r2SCAN+rVV10 run on Ba2PaSb3 [C2/m] finished: nearest neighbours (Pa–Sb) = 3.09 Å, nearest neighbours (Ba–Sb) = 3.36 Å